r²SCAN run on SrBe2(PO4)2 [P-3] finished: clamped-ion permittivity ε_∞ computed with the r2SCAN functional = 2.51